When CuLaCaSe2S [No. 63] is calculated with r2SCAN+rVV10, the magnetization M is 0.00 μ_B/atom.